Simulation summary

## Na2 O2 Pt1 (Immm)
PET-OMAD-S (machine-learned potential) results
remark: without LO-TO splitting
highest Γ-point phonon frequency: 540 cm^-1